Simulation summary

| formula | space group | system | functional | E_strain [meV per atom] | ⟨σ∥⟩ (tension positive) [GPa] |
|---|---|---|---|---|---|
| RhAuCu4 | Pmmm | -3% biaxial strain in the (001) plane | PET-OMAD-S (machine-learned potential) | 13.90 | -5.851 |